Relaxed structures from a DFT study of these cases:
- SiH3(NSi2H6) adsorbed on a full inhibitor layer of aniline (bound by aniline → C6H6N* + ½ H2; 4.5 per nm²) on bare TiN(100)
- the reaction SiH3(NSi2H6) → SiH2(NSi2H6)* + H* at a full inhibitor layer of aniline (bound by aniline → C6H6N* + ½ H2; 4.5 per nm²) on bare TiN(100)
- the reaction [C6H6N]* + SiH3(NSi2H6) → NSi2H6* + [C6H6N]SiH3 at a full inhibitor layer of aniline (bound by aniline → C6H6N* + ½ H2; 4.5 per nm²) on bare TiN(100)
- SiH3(NSi2H6) adsorbed on a full inhibitor layer of aniline (bound by aniline → C6H6N* + ½ H2; 4.5 per nm²), less one molecule per cell, on bare TiN(100)
- the reaction SiH3(NSi2H6) → SiH3* + NSi2H6* at a full inhibitor layer of aniline (bound by aniline → C6H6N* + ½ H2; 4.5 per nm²), less one molecule per cell, on bare TiN(100)
- the reaction [C6H6N]* + SiH3(NSi2H6) → NSi2H6* + [C6H6N]SiH3* at a full inhibitor layer of aniline (bound by aniline → C6H6N* + ½ H2; 4.5 per nm²), less one molecule per cell, on bare TiN(100)

They can include metastable forms and reference structures, such as a clean host or a free molecule. Learned potentials proposed many of the starting structures, and made any amorphous part.

A slab (C42H51N88Si3Ti80), relaxed in r2SCAN+rVV10 with the first 80 atoms held:
264
Lattice="13.3585 0 0 0 13.3585 0 0 0 27.5" pbc="T T F"
N 0 0 6
N 6.679 0 6
Ti 4.676 0.668 6
Ti 11.355 0.668 6
N 2.672 1.336 6
N 9.351 1.336 6
Ti 0.668 2.004 6
Ti 7.347 2.004 6
N 5.343 2.672 6
N 12.023 2.672 6
Ti 3.34 3.34 6
Ti 10.019 3.34 6
N 1.336 4.008 6
N 8.015 4.008 6
Ti 6.011 4.676 6
Ti 12.691 4.676 6
N 4.008 5.343 6
N 10.687 5.343 6
Ti 2.004 6.011 6
Ti 8.683 6.011 6
N 0 6.679 6
N 6.679 6.679 6
Ti 4.676 7.347 6
Ti 11.355 7.347 6
N 2.672 8.015 6
N 9.351 8.015 6
Ti 0.668 8.683 6
Ti 7.347 8.683 6
N 5.343 9.351 6
N 12.023 9.351 6
Ti 3.34 10.019 6
Ti 10.019 10.019 6
N 1.336 10.687 6
N 8.015 10.687 6
Ti 6.011 11.355 6
Ti 12.691 11.355 6
N 4.008 12.023 6
N 10.687 12.023 6
Ti 2.004 12.691 6
Ti 8.683 12.691 6
Ti 0 0 8.112
Ti 6.679 0 8.112
N 4.676 0.668 8.112
N 11.355 0.668 8.112
Ti 2.672 1.336 8.112
Ti 9.351 1.336 8.112
N 0.668 2.004 8.112
N 7.347 2.004 8.112
Ti 5.343 2.672 8.112
Ti 12.023 2.672 8.112
N 3.34 3.34 8.112
N 10.019 3.34 8.112
Ti 1.336 4.008 8.112
Ti 8.015 4.008 8.112
N 6.011 4.676 8.112
N 12.691 4.676 8.112
Ti 4.008 5.343 8.112
Ti 10.687 5.343 8.112
N 2.004 6.011 8.112
N 8.683 6.011 8.112
Ti 0 6.679 8.112
Ti 6.679 6.679 8.112
N 4.676 7.347 8.112
N 11.355 7.347 8.112
Ti 2.672 8.015 8.112
Ti 9.351 8.015 8.112
N 0.668 8.683 8.112
N 7.347 8.683 8.112
Ti 5.343 9.351 8.112
Ti 12.023 9.351 8.112
N 3.34 10.019 8.112
N 10.019 10.019 8.112
Ti 1.336 10.687 8.112
Ti 8.015 10.687 8.112
N 6.011 11.355 8.112
N 12.691 11.355 8.112
Ti 4.008 12.023 8.112
Ti 10.687 12.023 8.112
N 2.004 12.691 8.112
N 8.683 12.691 8.112
N -0.001 0.006 10.229
Ti 11.365 0.644 10.235
Ti 4.7 0.656 10.218
N 2.679 1.332 10.239
N 9.355 1.332 10.238
Ti 0.675 2.023 10.219
Ti 7.351 2.004 10.231
N 5.339 2.679 10.239
N 12.015 2.679 10.244
Ti 3.312 3.35 10.222
Ti 9.99 3.358 10.218
Ti 6.056 4.688 10.229
Ti 12.732 4.694 10.225
N 4.007 5.343 10.249
N 10.685 5.347 10.248
Ti 1.961 6.001 10.22
Ti 8.637 5.999 10.219
Ti 4.701 7.329 10.216
Ti 11.376 7.346 10.231
N 2.677 8.007 10.238
N 9.355 8.009 10.242
Ti 0.656 8.674 10.246
Ti 7.349 8.684 10.226
N 5.342 9.357 10.237
Ti 3.325 10.03 10.234
Ti 10.004 10.043 10.229
N 1.335 10.68 10.249
Ti 6.055 11.372 10.225
N 4.013 12.023 10.243
N 10.687 12.023 10.227
Ti 1.979 12.689 10.238
Ti 8.654 12.677 10.215
N 6.681 0.009 10.256
N 1.338 4.007 10.252
N 8.016 4 10.256
N 6.676 6.687 10.257
N 13.353 6.685 10.262
N 12.014 9.352 10.255
N 8.018 10.68 10.254
Ti 12.707 11.344 10.254
Ti 2.661 1.339 12.244
Ti 9.357 1.349 12.227
Ti 5.351 2.661 12.219
Ti 12.027 2.666 12.229
Ti 3.998 5.346 12.239
Ti 10.675 5.347 12.237
Ti 2.674 8.015 12.222
Ti 9.329 8.015 12.233
Ti 5.338 9.349 12.224
Ti 4.006 12.037 12.237
Ti 0.001 0.04 12.29
N 4.653 0.673 12.321
N 11.344 0.685 12.343
N 0.666 2 12.349
N 7.348 2.006 12.336
N 3.365 3.339 12.325
N 10.034 3.333 12.342
N 6.001 4.677 12.331
N 12.683 4.676 12.334
N 2.017 6.017 12.331
N 8.686 6.014 12.328
N 4.645 7.345 12.32
N 11.318 7.345 12.335
N 0.668 8.676 12.35
N 7.349 8.685 12.327
Ti 12.02 9.313 12.299
N 10.025 10.007 12.306
N 6.016 11.359 12.328
Ti 10.64 12.05 12.286
N 8.689 12.697 12.333
N 3.361 10.016 12.388
Ti 1.418 10.676 12.358
N 12.7 11.346 12.365
N 2.02 12.703 12.351
Ti 1.363 3.989 12.522
Ti 8.042 4 12.541
Ti 6.644 6.672 12.507
Ti 13.332 6.653 12.534
Ti 8.043 10.67 12.542
Ti 6.665 13.343 12.517
H 11.035 11.903 14.072
H 13.107 12.98 14.109
H 3.169 1.936 14.334
H 9.69 8.434 14.368
H 1.997 8.485 14.382
H 12.159 9.936 14.359
Si 12.567 11.46 14.362
N 6.58 0.13 14.494
H 9.3 1.679 14.535
N 1.414 3.974 14.486
N 8.052 4.066 14.506
N 13.178 6.765 14.503
N 6.541 6.855 14.472
N 8.157 10.662 14.501
N 1.078 10.998 14.515
H 5.209 11.189 14.502
H 11.812 4.449 14.586
H 5.106 4.586 14.617
H 1.493 11.917 14.678
H 7.092 0.954 14.807
H 7.68 4.974 14.789
H 0.242 7.642 14.795
H 7.118 7.641 14.767
H 0.946 4.798 14.859
H 7.794 11.541 14.867
C 2.654 2.038 15.288
C 9.172 8.597 15.313
H 11.824 1.201 15.409
C 1.992 8.872 15.393
C 8.963 2.042 15.504
C 1.782 3.127 15.495
C 11.851 4.987 15.528
C 5.079 5.2 15.513
C 5.8 6.41 15.542
C 8.471 9.803 15.522
C 5.275 11.675 15.469
C 8.328 3.294 15.602
C 12.545 6.212 15.594
C 1.517 10.166 15.601
C 5.988 12.886 15.579
N 12.24 11.965 16.042
H 3.709 0.383 16.132
H 0.653 0.539 16.137
H 9.907 6.759 16.127
H 2.782 7.063 16.238
Si 12.573 0.287 16.318
C 3.041 1.21 16.331
C 9.381 7.683 16.336
C 2.421 8.066 16.439
H 9.704 0.299 16.496
H 4.248 10.095 16.474
C 9.242 1.272 16.623
H 10.816 3.452 16.596
H 3.984 3.747 16.632
C 4.756 11.045 16.59
C 11.307 4.413 16.669
C 4.474 4.71 16.663
C 1.334 3.342 16.818
C 5.811 7.133 16.752
H 6.334 8.081 16.784
C 6.106 0.095 16.865
C 7.998 3.738 16.903
C 12.618 6.849 16.851
H 13.117 7.808 16.924
H 11.308 9.671 16.911
C 8.089 10.088 16.851
C 1.524 10.655 16.91
H 6.604 1.05 16.973
H 0.68 4.184 17.015
H 7.514 4.703 17.017
H 7.591 11.028 17.06
H 1.224 11.678 17.095
Si 11.544 11.068 17.339
C 2.594 1.445 17.625
C 8.956 7.969 17.627
H 12.174 0.592 17.721
C 2.367 8.549 17.74
H 10.274 11.694 17.795
C 8.927 1.736 17.894
C 1.741 2.522 17.855
C 11.411 5.044 17.904
C 4.528 5.416 17.858
C 5.198 6.638 17.888
C 8.34 9.193 17.876
C 4.908 11.604 17.854
C 8.302 2.977 18.017
C 12.066 6.271 17.98
C 1.923 9.846 17.966
C 5.583 12.816 17.977
H 2.908 0.796 18.434
H 9.125 7.256 18.424
H 12.436 11.053 18.534
H 2.68 7.919 18.563
H 4.062 5.013 18.749
H 4.506 11.101 18.725
H 9.151 1.133 18.765
H 10.985 4.584 18.786
H 5.249 7.213 18.807
H 1.382 2.727 18.858
H 12.143 6.792 18.928
H 8.031 9.451 18.884
H 8.043 3.358 18.999
H 1.894 10.245 18.973
H 5.698 13.28 18.95

A slab (C42H51N88Si3Ti80), relaxed in r2SCAN+rVV10 with the first 80 atoms held:
264
Lattice="13.3585 0 0 0 13.3585 0 0 0 27.5" pbc="T T F"
N 0 0 6
N 6.679 0 6
Ti 4.676 0.668 6
Ti 11.355 0.668 6
N 2.672 1.336 6
N 9.351 1.336 6
Ti 0.668 2.004 6
Ti 7.347 2.004 6
N 5.343 2.672 6
N 12.023 2.672 6
Ti 3.34 3.34 6
Ti 10.019 3.34 6
N 1.336 4.008 6
N 8.015 4.008 6
Ti 6.011 4.676 6
Ti 12.691 4.676 6
N 4.008 5.343 6
N 10.687 5.343 6
Ti 2.004 6.011 6
Ti 8.683 6.011 6
N 0 6.679 6
N 6.679 6.679 6
Ti 4.676 7.347 6
Ti 11.355 7.347 6
N 2.672 8.015 6
N 9.351 8.015 6
Ti 0.668 8.683 6
Ti 7.347 8.683 6
N 5.343 9.351 6
N 12.023 9.351 6
Ti 3.34 10.019 6
Ti 10.019 10.019 6
N 1.336 10.687 6
N 8.015 10.687 6
Ti 6.011 11.355 6
Ti 12.691 11.355 6
N 4.008 12.023 6
N 10.687 12.023 6
Ti 2.004 12.691 6
Ti 8.683 12.691 6
Ti 0 0 8.112
Ti 6.679 0 8.112
N 4.676 0.668 8.112
N 11.355 0.668 8.112
Ti 2.672 1.336 8.112
Ti 9.351 1.336 8.112
N 0.668 2.004 8.112
N 7.347 2.004 8.112
Ti 5.343 2.672 8.112
Ti 12.023 2.672 8.112
N 3.34 3.34 8.112
N 10.019 3.34 8.112
Ti 1.336 4.008 8.112
Ti 8.015 4.008 8.112
N 6.011 4.676 8.112
N 12.691 4.676 8.112
Ti 4.008 5.343 8.112
Ti 10.687 5.343 8.112
N 2.004 6.011 8.112
N 8.683 6.011 8.112
Ti 0 6.679 8.112
Ti 6.679 6.679 8.112
N 4.676 7.347 8.112
N 11.355 7.347 8.112
Ti 2.672 8.015 8.112
Ti 9.351 8.015 8.112
N 0.668 8.683 8.112
N 7.347 8.683 8.112
Ti 5.343 9.351 8.112
Ti 12.023 9.351 8.112
N 3.34 10.019 8.112
N 10.019 10.019 8.112
Ti 1.336 10.687 8.112
Ti 8.015 10.687 8.112
N 6.011 11.355 8.112
N 12.691 11.355 8.112
Ti 4.008 12.023 8.112
Ti 10.687 12.023 8.112
N 2.004 12.691 8.112
N 8.683 12.691 8.112
N -0.001 0.005 10.229
Ti 11.365 0.644 10.234
Ti 4.7 0.656 10.218
N 2.678 1.333 10.239
N 9.355 1.332 10.239
Ti 0.675 2.022 10.217
Ti 7.352 2.003 10.231
N 5.339 2.679 10.24
N 12.016 2.679 10.244
Ti 3.312 3.35 10.222
Ti 9.99 3.358 10.218
Ti 6.056 4.687 10.23
Ti 12.732 4.693 10.226
N 4.007 5.343 10.25
N 10.685 5.347 10.248
Ti 1.961 6.002 10.221
Ti 8.637 5.999 10.219
Ti 4.701 7.329 10.216
Ti 11.376 7.346 10.23
N 2.676 8.007 10.238
N 9.354 8.01 10.242
Ti 0.657 8.675 10.245
Ti 7.349 8.684 10.226
N 5.342 9.357 10.237
Ti 3.325 10.03 10.233
Ti 10.005 10.043 10.228
N 1.335 10.681 10.249
Ti 6.054 11.371 10.225
N 4.013 12.023 10.243
N 10.687 12.023 10.228
Ti 1.979 12.689 10.237
Ti 8.654 12.677 10.215
N 6.681 0.008 10.256
N 1.337 4.007 10.252
N 8.016 4.001 10.256
N 6.677 6.686 10.257
N 13.353 6.684 10.262
N 12.015 9.351 10.255
N 8.018 10.68 10.253
Ti 12.707 11.342 10.251
Ti 2.661 1.339 12.245
Ti 9.356 1.35 12.228
Ti 5.353 2.661 12.22
Ti 12.027 2.666 12.229
Ti 3.997 5.346 12.24
Ti 10.676 5.348 12.237
Ti 2.675 8.015 12.222
Ti 9.33 8.015 12.232
Ti 5.337 9.35 12.224
Ti 4.007 12.037 12.237
Ti 0.001 0.041 12.291
N 4.653 0.673 12.323
N 11.343 0.685 12.345
N 0.666 1.999 12.348
N 7.348 2.005 12.336
N 3.364 3.34 12.325
N 10.034 3.334 12.343
N 6.001 4.677 12.332
N 12.683 4.677 12.336
N 2.017 6.017 12.332
N 8.687 6.014 12.328
N 4.645 7.345 12.32
N 11.318 7.345 12.336
N 0.669 8.676 12.349
N 7.35 8.686 12.327
Ti 12.02 9.312 12.299
N 10.026 10.006 12.305
N 6.016 11.359 12.329
Ti 10.641 12.051 12.286
N 8.69 12.697 12.332
N 3.361 10.016 12.389
Ti 1.419 10.677 12.358
N 12.7 11.345 12.362
N 2.02 12.703 12.351
Ti 1.362 3.989 12.522
Ti 8.042 4 12.541
Ti 6.644 6.671 12.506
Ti 13.333 6.652 12.534
Ti 8.043 10.669 12.543
Ti 6.665 13.341 12.518
H 11.036 11.903 14.072
H 13.105 12.981 14.107
H 3.186 1.955 14.33
H 9.681 8.422 14.369
H 1.995 8.484 14.382
H 12.158 9.936 14.358
Si 12.568 11.46 14.362
N 6.583 0.126 14.494
H 9.326 1.688 14.532
N 1.405 3.968 14.486
N 8.047 4.058 14.504
N 13.178 6.765 14.502
N 6.543 6.853 14.469
N 8.159 10.659 14.499
N 1.078 11 14.513
H 5.205 11.19 14.498
H 11.797 4.457 14.584
H 5.077 4.602 14.615
H 1.492 11.919 14.677
H 7.097 0.949 14.806
H 7.669 4.963 14.788
H 0.247 7.64 14.794
H 7.13 7.632 14.763
H 0.93 4.786 14.861
H 7.802 11.541 14.863
C 2.664 2.042 15.282
C 9.17 8.594 15.316
H 11.846 1.213 15.422
C 1.992 8.874 15.393
C 8.976 2.041 15.501
C 1.777 3.117 15.491
C 11.841 4.994 15.527
C 5.063 5.216 15.512
C 5.799 6.415 15.541
C 8.474 9.802 15.523
C 5.279 11.67 15.468
C 8.327 3.286 15.599
C 12.542 6.215 15.593
C 1.519 10.169 15.599
C 5.997 12.877 15.579
N 12.241 11.968 16.04
H 3.744 0.401 16.123
H 0.677 0.517 16.111
H 9.902 6.757 16.135
H 2.782 7.065 16.239
Si 12.597 0.285 16.316
C 3.06 1.215 16.323
C 9.382 7.684 16.342
C 2.422 8.069 16.44
H 9.736 0.306 16.492
H 4.251 10.089 16.47
C 9.262 1.272 16.619
H 10.8 3.463 16.594
H 3.946 3.779 16.632
C 4.763 11.036 16.588
C 11.296 4.422 16.668
C 4.452 4.733 16.662
C 1.317 3.317 16.812
C 5.825 7.136 16.752
H 6.362 8.076 16.784
C 6.123 0.08 16.867
C 7.987 3.723 16.9
C 12.619 6.851 16.851
H 13.124 7.807 16.924
H 11.297 9.679 16.905
C 8.098 10.094 16.852
C 1.529 10.66 16.908
H 6.626 1.032 16.977
H 0.649 4.148 17.01
H 7.489 4.681 17.014
H 7.601 11.036 17.057
H 1.229 11.683 17.092
Si 11.545 11.071 17.339
C 2.604 1.436 17.616
C 8.963 7.977 17.634
H 12.222 0.589 17.726
C 2.372 8.554 17.74
C 1.73 2.497 17.847
H 10.284 11.707 17.804
C 8.938 1.73 17.89
C 11.405 5.051 17.903
C 4.521 5.437 17.859
C 5.208 6.648 17.889
C 8.35 9.203 17.88
C 4.923 11.589 17.854
C 8.298 2.964 18.014
C 12.065 6.275 17.979
C 1.929 9.852 17.964
C 5.602 12.799 17.979
H 2.925 0.79 18.423
H 9.135 7.267 18.433
H 12.443 11.044 18.529
H 2.686 7.926 18.563
H 4.049 5.04 18.75
H 4.523 11.084 18.724
H 9.169 1.13 18.761
H 1.361 2.689 18.848
H 10.977 4.591 18.785
H 5.27 7.222 18.808
H 12.145 6.795 18.928
H 8.044 9.466 18.887
H 8.032 3.34 18.996
H 1.904 10.253 18.97
H 5.723 13.259 18.954

A slab (C42H51N88Si3Ti80), relaxed in r2SCAN+rVV10 with the first 80 atoms held:
264
Lattice="13.3585 0 0 0 13.3585 0 0 0 27.5" pbc="T T F"
N 0 0 6
N 6.679 0 6
Ti 4.676 0.668 6
Ti 11.355 0.668 6
N 2.672 1.336 6
N 9.351 1.336 6
Ti 0.668 2.004 6
Ti 7.347 2.004 6
N 5.343 2.672 6
N 12.023 2.672 6
Ti 3.34 3.34 6
Ti 10.019 3.34 6
N 1.336 4.008 6
N 8.015 4.008 6
Ti 6.011 4.676 6
Ti 12.691 4.676 6
N 4.008 5.343 6
N 10.687 5.343 6
Ti 2.004 6.011 6
Ti 8.683 6.011 6
N 0 6.679 6
N 6.679 6.679 6
Ti 4.676 7.347 6
Ti 11.355 7.347 6
N 2.672 8.015 6
N 9.351 8.015 6
Ti 0.668 8.683 6
Ti 7.347 8.683 6
N 5.343 9.351 6
N 12.023 9.351 6
Ti 3.34 10.019 6
Ti 10.019 10.019 6
N 1.336 10.687 6
N 8.015 10.687 6
Ti 6.011 11.355 6
Ti 12.691 11.355 6
N 4.008 12.023 6
N 10.687 12.023 6
Ti 2.004 12.691 6
Ti 8.683 12.691 6
Ti 0 0 8.112
Ti 6.679 0 8.112
N 4.676 0.668 8.112
N 11.355 0.668 8.112
Ti 2.672 1.336 8.112
Ti 9.351 1.336 8.112
N 0.668 2.004 8.112
N 7.347 2.004 8.112
Ti 5.343 2.672 8.112
Ti 12.023 2.672 8.112
N 3.34 3.34 8.112
N 10.019 3.34 8.112
Ti 1.336 4.008 8.112
Ti 8.015 4.008 8.112
N 6.011 4.676 8.112
N 12.691 4.676 8.112
Ti 4.008 5.343 8.112
Ti 10.687 5.343 8.112
N 2.004 6.011 8.112
N 8.683 6.011 8.112
Ti 0 6.679 8.112
Ti 6.679 6.679 8.112
N 4.676 7.347 8.112
N 11.355 7.347 8.112
Ti 2.672 8.015 8.112
Ti 9.351 8.015 8.112
N 0.668 8.683 8.112
N 7.347 8.683 8.112
Ti 5.343 9.351 8.112
Ti 12.023 9.351 8.112
N 3.34 10.019 8.112
N 10.019 10.019 8.112
Ti 1.336 10.687 8.112
Ti 8.015 10.687 8.112
N 6.011 11.355 8.112
N 12.691 11.355 8.112
Ti 4.008 12.023 8.112
Ti 10.687 12.023 8.112
N 2.004 12.691 8.112
N 8.683 12.691 8.112
Ti 4.686 0.645 10.238
Ti 11.374 0.663 10.227
N 2.673 1.33 10.244
N 9.354 1.335 10.236
Ti 7.346 2.005 10.233
N 5.337 2.68 10.247
N 12.019 2.681 10.248
Ti 3.303 3.332 10.228
Ti 10.001 3.358 10.233
Ti 6.06 4.692 10.23
Ti 12.739 4.676 10.247
N 4.011 5.338 10.248
Ti 1.962 5.996 10.207
Ti 8.639 5.994 10.223
Ti 4.703 7.329 10.212
Ti 11.377 7.325 10.213
N 2.682 8.007 10.23
N 9.357 8.006 10.231
Ti 0.667 8.668 10.213
Ti 7.349 8.679 10.218
N 5.344 9.358 10.236
N 12.013 9.35 10.238
Ti 3.33 10.046 10.227
Ti 9.989 10.039 10.207
N 1.337 10.685 10.239
N 8.014 10.682 10.248
Ti 6.044 11.38 10.231
Ti 12.713 11.36 10.236
N 4.01 12.024 10.225
N 10.679 12.026 10.225
Ti 8.643 12.684 10.215
N 6.677 0.012 10.26
N 13.357 0.005 10.259
Ti 0.671 2.013 10.263
N 1.339 4.002 10.265
N 8.018 3.999 10.26
N 10.69 5.341 10.253
N 6.678 6.685 10.263
N 13.353 6.679 10.252
Ti 1.982 12.704 10.273
Ti 9.354 1.346 12.219
Ti 5.357 2.668 12.229
Ti 4.011 5.344 12.234
Ti 10.682 5.344 12.244
Ti 2.681 8.002 12.208
Ti 9.357 8.025 12.209
Ti 5.344 9.338 12.218
Ti 12.008 9.347 12.223
Ti 10.651 12.007 12.243
N 4.671 0.677 12.304
N 11.316 0.675 12.316
Ti 2.654 1.386 12.306
N 7.346 2.009 12.348
Ti 12.049 2.678 12.288
N 3.364 3.334 12.346
N 10.029 3.34 12.343
N 2.017 6.035 12.284
N 8.698 6.019 12.319
N 4.649 7.348 12.328
N 11.322 7.343 12.32
N 0.673 8.679 12.338
N 7.358 8.691 12.296
N 3.362 10 12.323
N 10.033 9.999 12.311
Ti 1.347 10.581 12.325
N 12.665 11.331 12.338
Ti 4.069 12.011 12.261
N 8.681 12.703 12.302
N 0.668 2.011 12.367
N 6.004 4.69 12.37
N 12.7 4.684 12.372
N 6.017 11.357 12.375
Ti 13.235 13.33 12.392
Ti 6.65 6.687 12.521
Ti 13.336 6.702 12.489
Ti 8.034 10.674 12.503
N 1.98 12.662 12.463
Ti 8.043 4.009 12.552
Ti 1.413 4.056 12.612
Ti 6.67 13.354 12.571
H 2.562 0.887 14.128
H 3.767 12.204 14.205
H 10.578 12.175 14.316
Si 2.303 12.674 14.302
H 12.07 2.414 14.382
H 3.181 8.783 14.438
N 6.637 0.157 14.549
N 8.109 4.124 14.519
N 1.734 4.384 14.526
N 13.327 6.987 14.473
N 6.681 7.077 14.474
H 9.336 8.257 14.471
N 8.235 10.735 14.455
N 1.545 10.957 14.456
N 13.04 13.265 14.52
H 9.31 1.717 14.563
H 11.9 4.734 14.626
H 7.211 7.937 14.582
H 3.673 2.55 14.729
H 1.225 5.243 14.743
H 0.496 7.82 14.723
H 0.572 11.177 14.661
H 7.064 1.059 14.759
H 7.743 5.033 14.798
H 7.897 11.649 14.752
H 5.555 11.08 14.911
H 5.243 4.887 15.068
H 12.301 10.722 15.07
Si 11.877 12.153 15.104
Si 12.953 1.477 15.217
H 0.915 2.075 15.323
C 9.352 8.792 15.419
C 2.756 9.013 15.411
C 9.09 2.143 15.54
C 8.807 10.087 15.515
C 8.478 3.407 15.627
C 12.005 5.263 15.567
C 12.738 6.464 15.6
C 1.961 10.148 15.563
C 3.201 2.81 15.666
C 2.237 3.829 15.687
C 6.178 6.727 15.706
C 6.213 12.953 15.742
C 5.66 11.661 15.818
H 2.22 12.97 15.767
C 5.438 5.55 15.908
H 10.189 7.1 16.417
H 3.649 7.306 16.352
H 12.257 1.467 16.528
C 9.827 8.114 16.528
C 3.06 8.202 16.498
H 11.471 12.429 16.501
H 9.887 0.446 16.565
C 9.442 1.427 16.673
H 10.983 3.754 16.682
C 11.514 4.696 16.733
H 6.981 8.473 16.689
H 4.205 1.271 16.752
C 3.502 2.09 16.812
C 6.431 7.549 16.827
C 1.523 10.486 16.849
C 8.828 10.691 16.793
C 6.367 0.305 16.95
H 6.767 1.312 16.92
C 8.26 3.92 16.926
C 1.717 4.205 16.94
C 12.91 7.089 16.851
H 0.094 8.026 16.895
H 8.404 11.685 16.905
H 7.809 4.9 17.031
H 1.012 5.023 16.996
C 5.285 11.115 17.035
H 0.922 11.377 16.986
H 4.864 10.118 17.059
C 5.015 5.196 17.182
H 4.477 4.272 17.321
C 2.613 8.543 17.769
C 9.817 8.722 17.778
C 9.218 1.948 17.941
C 1.859 9.697 17.942
C 9.321 10.017 17.896
C 2.91 2.409 18.029
C 11.717 5.311 17.965
C 12.417 6.514 18.009
C 8.621 3.202 18.052
C 2.041 3.497 18.086
C 6 7.188 18.089
C 5.455 11.826 18.219
C 6.002 13.104 18.164
C 5.294 6.002 18.28
H 2.857 7.907 18.61
H 10.182 8.185 18.644
H 9.492 1.382 18.822
H 3.139 1.832 18.916
H 11.335 4.855 18.871
H 6.219 7.841 18.927
H 1.51 9.98 18.928
H 9.302 10.507 18.863
H 8.436 3.633 19.029
H 1.591 3.79 19.028
H 12.583 7.014 18.957
H 6.137 0.325 19.071
H 5.163 11.389 19.166
H 4.961 5.706 19.268
